Simulation summary

CoNa2O4Ru (space group C2/m) ((100) in-plane biaxial strain of +2.4%) was studied in HSE06, where its largest on-site spin moment equals 2.662 μB.
InAlN2 (space group P3m1) (+1.5% biaxial strain in the (0001) plane) was studied in revPBE, where its me* equals 0.14 m₀.
tungstic oxide (space group Pm-3m) ((111) in-plane biaxial strain of -0.8%) was studied in PBEsol, where its computed lowest direct bandgap equals 1.595 eV. As measured, unstrained WO3 (P21/c) has a smallest direct gap of 3.5 eV (direct optical gap, photoelectrochemical).
AuNb (space group P4/nmm) was studied in r2SCAN, where its V/N equals 17.8 Å^3/atom.